* the gas-phase reaction MoO → Mo + O: CCSD(T)//PBE0-D3(BJ) (remark: not checked against measurements) bond dissociation energy at 298 K (as an enthalpy) 511.0 kJ/mol
* gas-phase reaction Fe(cod)(CO)3 → Fe(CO)3 + cod, cod: 1,5-cyclooctadiene: CCSD(T)//PBE0-D3(BJ) (remark: not checked against measurements; a large T1 diagnostic) bond dissociation energy at 298 K (as an enthalpy) 277.7 kJ/mol
* gas-phase reaction NbF4(SH) → NbF4 + SH: ωB97M-V//PBE0-D3(BJ) (remark: not checked against measurements) bond dissociation energy at 298 K (as an enthalpy) 262.7 kJ/mol, ΔG_rxn at 298 K and 1 bar 217 kJ/mol, ΔG_rxn at 500 K and 1 bar 185 kJ/mol, ΔG_rxn at 700 K and 1 bar 154 kJ/mol
* the gas-phase reaction ReCp(vtms)(CO)2 → ReCp(CO)2 + SiMe3(vinyl), vtms: vinyltrimethylsilane: ωB97M-V//PBE0-D3(BJ) (remark: not checked against measurements) bond dissociation energy at 298 K (as an enthalpy) 224.6 kJ/mol, ΔG_rxn at 298 K and 1 bar 165 kJ/mol, ΔG_rxn at 500 K and 1 bar 123 kJ/mol, ΔG_rxn at 700 K and 1 bar 82 kJ/mol
* the gas-phase reaction Ti(NMe2)3(OMe) → Ti(NMe2)2(OMe) + NMe2: r2SCAN-D4//PBE0-D3(BJ) (remark: not checked against measurements) bond dissociation energy at 298 K (as an enthalpy) 316.5 kJ/mol
* gas-phase reaction WCp(CO)2(NO) → W(CO)2(NO) + Cp: r2SCAN-D4//PBE0-D3(BJ) (remark: not checked against measurements) bond dissociation energy at 298 K (as an enthalpy) 529.7 kJ/mol
* gas-phase reaction AlH2(OEt) → AlH(OEt) + H: CCSD(T)//PBE0-D3(BJ) (remark: not checked against measurements) bond dissociation energy at 298 K (as an enthalpy) 355.6 kJ/mol
* gas-phase reaction SnMe3(CF3) → SnMe3 + CF3: ωB97M(2)//PBE0-D3(BJ) bond dissociation energy at 298 K (as an enthalpy) 300.5 kJ/mol
* gas-phase reaction AsCl2(NCO) → AsCl2 + NCO: PBE0-D3(BJ) (remark: not checked against measurements) bond dissociation energy at 298 K (as an enthalpy) 312.8 kJ/mol, molar reaction entropy Δ_rS_m at 298 K and 1 bar 160 J/(mol K)
* gas-phase reaction BMe2(OH) → BMe2 + OH: ωB97M(2)//PBE0-D3(BJ) (remark: not checked against measurements) bond dissociation energy at 298 K (as an enthalpy) 627.2 kJ/mol
* the gas-phase reaction RuCpEt(CO)2 → RuCpEt(CO) + CO: CCSD(T)//PBE0-D3(BJ) bond dissociation energy at 298 K (as an enthalpy) 140.5 kJ/mol
* gas-phase reaction Pd(nacnac)2 → Pd(nacnac) + nacnac, nacnac: N,N'-dimethyl-2,4-pentanediiminato: r2SCAN-D4//PBE0-D3(BJ) (remark: not checked against measurements) bond dissociation energy at 298 K (as an enthalpy) 315.1 kJ/mol